Calculated properties

r2SCAN run on B at the Σ5 (210)/[001] symmetric tilt GB in body-centred cubic W, most stable interstitial site, one solute atom per 0.90 nm² (remark: this method missed its lab check) finished: impurity segregation energy, bulk W interstitial site as zero (negative = exothermic segregation) = -3.91 eV